Simulation summary

With DFT (r2SCAN), we obtain for B on Si's site next to interstitial F in 4H-SiC in P63mc (4H polytype, charge 0, Cs symmetry, local vibrational mode: the 2nd highest of 4, mostly of atoms other than the defect's F and B, in a phonon gap) (remark: the structure may be metastable in r2SCAN) a greater of the fractional contributions to the mode kinetic energy from the 2 C neighbours 1.71 Å away from the B of the defect of 0.33, a squared amplitude of the normalised mass-weighted eigenvector on a C atom 1.71 Å from the defect B, smaller of 2 such values of 0.27 and a proportion of the vibrational mode's kinetic energy localised on the boron of the defect of 0.09.
With DFT (r2SCAN), we obtain for N on Si's site next to interstitial C in diamond cubic Si in Fd-3m (charge -1, C1 symmetry, local vibrational mode: the 2nd highest of 5) a proportion of the vibrational mode's kinetic energy localised on the nitrogen of the defect of 0.70, a kinetic energy distribution (KED) fraction for one silicon atom 1.75 Å from the defect's nitrogen of 0.15, a kinetic energy distribution (KED) fraction for one silicon atom 1.78 Å from the defect's nitrogen of 0.08, a proportion of the vibrational mode's kinetic energy localised on the carbon of the defect of 0.05 and an angle between ⟨111⟩ and the displacement of the defect N atom of 23 deg.